First-principles data

Crystal	Space group	Case	Theory	Remark	Result	experiment
LaFeGe3	I4mm	(001) surface	r2SCAN meta-GGA	-	surface energy 1.11 J/m²	-
orthorhombic TlFe2Sc6	Immm, orthorhombic	-	r2SCAN meta-GGA	-	average Sc 2p3/2 screening shift -0.10 eV	-
rhombohedral InScO3	R-3, rhombohedral	-	PBEsol, with HSE06's band energies	-	hole transport relaxation time τh 8 fs; mobility of holes in the c direction for tetragonal, trigonal or hexagonal symmetry 7 cm² V⁻¹ s⁻¹; hole mobility along the highest-mobility axis (full matrix elements) 7 cm² V⁻¹ s⁻¹; absolute value of the Seebeck coefficient S at p = 10¹⁸ cm⁻³ (p-type, same model) 710 μV K⁻¹; HSE06 valence-band density-of-states mass 8.35 m_e; basal-plane electron mobility (tetragonal, trigonal or hexagonal crystal) 160 cm² V⁻¹ s⁻¹	-
tetragonal SnZn2Se4	I-4, tetragonal	-	a fit to the RPA's screening (on r2SCAN's bands)	-	reciprocal screening length 1.19 Å⁻¹	-
orthorhombic IrHo3B7	Cmcm, orthorhombic	-	r2SCAN meta-GGA	4f moments left out	magnetic moment 0.00 μB/atom	-
HoAsO4	I41/amd	-	BSE on r2SCAN	-	O K-edge XLD 2.38 Mb; E_CBM − E_peak for the first O K-edge XANES peak (BSE) 2.1 eV	-
RhZn	Pm-3m	-	r2SCAN meta-GGA	-	magnetic moment 0.00 μB/atom	-
orthorhombic Sn2BaNa	Amm2, orthorhombic	-	r2SCAN+rVV10	-	magnetic moment 0.00 μB/atom	-
orthorhombic VZn2N3	Cmc2_1, orthorhombic	-	r2SCAN meta-GGA	-	bulk modulus B0 171 GPa	-
tetragonal Ti8Si	I4/mmm, tetragonal	-	r2SCAN meta-GGA	-	modulus of rigidity 50 GPa; modulus of elasticity in tension 133 GPa	-
orthorhombic InLa3Te6	Cmc2_1, orthorhombic	-	MPB, on r2SCAN with the gap of HSE06	-	minimum pitch between two waveguides at 1550 nm 1262 nm	-
zinc blende boron phosphide	-	-	GW (G₀W₀@r2SCAN)	-	theoretical bandgap energy 2.15 eV	band gap = 2.0 eV (zinc blende)
monoclinic Ca4FeAl5Si6O26H2	Pm, monoclinic	-	r2SCAN+U, with HSE06's ε∞	-	largest squared coupling factor of the longitudinal thickness mode 0.3 %; g33,max 21.9 mV m/N; maximum piezoelectric energy-harvesting FOM (e31,f)²/(ε_0ε_r) 0.9 GPa; largest squared coupling factor of the thickness-shear mode 1.0 %	-
orthorhombic NbCuK2Se4	Fddd, orthorhombic	-	TASK	-	theoretical TASK lowest direct band gap minus fundamental band gap 0.21 eV	-
(0001) rhombohedral Ca2TeI2 surface	R-3m, rhombohedral	-	r2SCAN+rVV10	-	E_vac − E_VBM 6.32 eV	-
orthorhombic ferric titanate (Fe2TiO5)	Cmcm, orthorhombic	-	Meep, on r2SCAN+U with the gap of HSE06	-	wire-grid polarizer extinction ratio at 365 nm 0.5 dB; wire-grid transmittance T at λ = 365 nm 96 %	-
sodalite-type Al6Cd4O12S	-	-	r2SCAN meta-GGA	-	calculated density 4.01 g/cm3; decomposition energy (negative if stable) -7 meV atom⁻¹; cohesive energy (E_coh) 5.30 eV/atom	-
orthorhombic HfSc2S4	Cmmm, orthorhombic	-	r2SCAN meta-GGA	-	bulk modulus B0 79 GPa	-
tetragonal MnMg6CaO8	P4/mmm, tetragonal	-	r2SCAN+U	-	modulus of rigidity 110 GPa; modulus of elasticity in tension 267 GPa	-
orthorhombic Cd2MgS3	Imm2, orthorhombic	-	r2SCAN+rVV10	-	theoretical bandgap energy 2.22 eV	-
(510) monoclinic Ga3Cu3Te4Se2 surface	C2, monoclinic	-	r2SCAN+rVV10	-	surface energy 0.55 J/m²	-
monoclinic Sn2TeS	P2_1/m, monoclinic	-	HSE06, on the structure from r2SCAN+rVV10	-	electronic contribution to the relative permittivity at the HSE06 level 16.25	-
tetragonal potassium hexafluorotantalate (KTaF6)	P4_2/mcm, tetragonal	-	HSE06 hybrid DFT	-	theoretical bandgap energy 8.63 eV	-
Li2TiTeO6	P2/c	(120) surface	r2SCAN meta-GGA	-	surface energy 0.83 J/m²	-
CaGa2N2	R-3m	-	phonons at Γ and the response to a field (r2SCAN)	-	relative permittivity εr (static, AMSET input) 15.2; effective polar phonon frequency in energy units 75 meV	-
orthorhombic Pt4Ho	Cmmm, orthorhombic	-	phonons alone in r2SCAN, at 300 K	-	electron MFP at 300 K from r²SCAN 7.9 nm	-
orthorhombic InScS3	Cmc2_1, orthorhombic	-	HSEsol	-	E_f -1.40 eV/atom	-
tetragonal In2GeSe	I-42d, tetragonal	-	Boltzmann equation in r2SCAN	-	relative coherence contribution to the lattice thermal conductivity at 300 K (BTE, r2SCAN) 1.86 %; κL,max/κL,min (r2SCAN, 300 K) 1.03; smallest principal value of the lattice thermal conductivity tensor at 300 K calculated with the r²SCAN functional 5.99 W m-1 K-1; mode-averaged phonon linewidth normalized by frequency at 300 K with the r2SCAN meta-GGA 1.5 %; directionally averaged lattice thermal conductivity κL at 300 K from the r2SCAN phonon BTE 6.13 W m-1 K-1	-
rhombohedral ZnCdSeS	R3m, rhombohedral	-	r2SCAN+rVV10	-	modulus of rigidity 21 GPa; modulus of elasticity in tension 58 GPa	-
hexagonal Al4ZnSr3	P6_3mc, hexagonal	spin-orbit: if heavy	phonons alone in r2SCAN, at 300 K	-	phonon-limited electrical resistivity at 300 K 42.69 μΩ cm; electron MFP at 300 K (r²SCAN, incl. SOC correction if any) 7.4 nm	-
orthorhombic MgCsSbTe3	Cmc2_1, orthorhombic	-	r2SCAN+rVV10	-	E_f -0.78 eV/atom	-
cubic quicklime (CaO)	Pm-3m, cubic	-	the Bethe-Salpeter equation (on r2SCAN's bands)	-	Bethe-Salpeter binding energy Eb of the first singlet exciton 0.445 eV; exciton singlet–triplet splitting 11.9 meV; oscillator strength of the first bright exciton along its strongest polarization direction 3.0 per nm³; total oscillator strength density of the lowest-lying bright exciton 3.04 per nm³; offset above S1 of the lowest singlet exciton that is not optically dark 0.000 meV; energy of the first bright exciton relative to the lowest singlet exciton 0.000 meV	-